Calculated properties

Q: What does r2SCAN give for CuLuSe2 in No. 156?
A: The optical dielectric constant calculated with r2SCAN is 8.55.

Q: What does r2SCAN give for Gd2S3-type Sc2O3 in No. 62?
A: The theoretical density is 4.44 g cm⁻³, the energy above the lowest-energy combination of other phases is 151 meV per atom and the energy of cohesion is 7.02 eV per atom.
In experiments on Sc2O3 (Ia-3), the cohesive energy is 7.07 eV per atom (heats of formation). In experiments on Sc2O3 (cubic, Ia-3), the density is 3860 kg/m³.

Q: What does r²SCAN+U give for VNi7La16O24F16 in No. 1?
A: The ΔHf is -3.4 eV per atom.

Q: What does r²SCAN+U give for GeV2MoO10 in No. 2?
A: The V/N is 15 Å3/atom.

Q: What does r2SCAN give for Pd25Ti5Te8 in No. 87?
A: The ΔHf is -0.5 eV per atom.

Task: estimate the HSEsol result for Mg11InSe8S4 in P1 (no spin).
Answer: theoretical density 3.16 g cm⁻³

Q: What does r2SCAN give for MoVC in No. 156?
A: The ΔHf is -0.4 eV per atom.

Task: estimate the r2SCAN result for Hf3CTe in No. 63.
Answer: G 78 GPa and E 198 GPa

Q: What does r2SCAN give for the (31-2) facet of AlY5Te4 in No. 12 (remark: on (31−2), with the saddle 0.13 eV below the gas)?
A: The activation barrier Ea for dissociative adsorption of NH3(g) calculated with the r2SCAN functional is 0.00 eV.

Task: estimate the HSE06 result for HfBaTe3 in No. 62.
Answer: calculated smallest direct gap 0.35 eV and calculated fundamental gap including spin–orbit effects 0.19 eV

Q: What does r²SCAN+rVV10 give for the (011) facet of Sc2YGe6SbTe12 in No. 12?
A: The surface energy σ is 0.5 J m⁻².

Q: What does G0W0@r²SCAN give for SiC in No. 62?
A: The smallest direct bandgap in single-shot GW (G₀W₀) with spin–orbit effects is 3.68 eV and the lowest direct bandgap relative to the fundamental bandgap (one-shot GW with spin-orbit interaction) is 0.01 eV.

Task: estimate the r²SCAN+rVV10 result for chalcopyrite BeCN2 in I-42d.
Answer: G 309 GPa and E 709 GPa

Q: What does r2SCAN give for a neutral O vacancy in Na3ScV2O8 in Pnnm (O-rich)?
A: The formation energy is 4.9 eV.

Q: What does r²SCAN+rVV10 give for ZrHf2InS6 in No. 8?
A: The theoretical density is 5.36 g cm⁻³, the energy above the lowest-energy combination of other phases is 30 meV per atom, the energy of cohesion is 5.64 eV per atom and the Fermi-level density of states is 0.32 per eV per atom.

Task: estimate the r2SCAN result for the (11-20) facet of AuMnS2 in No. 187.
Answer: surface energy σ 0.3 J m⁻²

Task: estimate the r2SCAN result for a neutral vacancy on the oxygen sublattice in Ta4Ir4Sr3Ba4KO24 in No. 215.
Answer: vacancy-induced Δμ_tot 1.13 μB

Task: estimate the RPBE result for the (001) facet of Au4Ta3 in No. 139.
Answer: E_ads(O) from RPBE 1.78 eV

Task: estimate the r2SCAN result for Mn4MgN5 in No. 87.
Answer: V/N 9 Å3/atom

Task: estimate the r2SCAN result for the (110) facet of GaCo6W in No. 225.
Answer: surface energy σ 2.5 J m⁻²

Task: estimate the r²SCANh result for RuZrGa14Bi8O36 in No. 3.
Answer: V/N 13 Å3/atom

Q: What does r²SCAN+rVV10 give for LiAl5As4Te2 in Pmc21?
A: The ΔHf is -0.7 eV per atom.

Q: What does r2SCAN give for Sr8Ca8Y7Ru8O48B in No. 1?
A: The V/N is 13 Å3/atom.

Q: What does r2SCAN give for AuCuHf in No. 129 (remark: the magnetic order is undecided)?
A: The total magnetic moment per atom is 0.1 μ_B/atom.

Task: estimate the r²SCAN+rVV10 result for the (110) facet of Bi4O7 in No. 2.
Answer: E_vac − E_CBM (semilocal DFT) 3.40 eV and semi-local DFT ionization potential (IP) 4.90 eV

Q: What does r2SCAN give for AlCu3Ho3Si2 in No. 38?
A: The ΔHf is -0.6 eV per atom.

Q: What does r2SCAN give for the (11-1) facet of Al7Ti5 in No. 12?
A: The surface energy σ is 1.7 J m⁻².

Task: estimate the the study of doping limits (r²SCAN, against HSE06's band edges) result for Pt2NiP6 in No. 147.
Answer: EF − EV at the p-type doping limit -0.51 eV

Q: What does r2SCAN give for TaTiB3 in No. 63?
A: The total magnetic moment per atom is 0.0 μ_B/atom.

Q: What does r2SCAN give for Ta8Ir8Sr15NaO48 in No. 1?
A: The V/N is 13 Å3/atom.

Task: estimate the optB86b-vdW result for GeS in R3m.
Answer: total magnetic moment per atom 0.0 μ_B/atom

Q: What does r2SCAN give for the (11-23) surface of YRh2 in P63/mmc?
A: The surface energy σ is 1.9 J m⁻².